compound  space group  theory  volume per atom [A^3/atom]
GdAgPb  P6_3/mmc, hexagonal  PBE  25.5
FeSi  P63/mmc  RPBE  16.0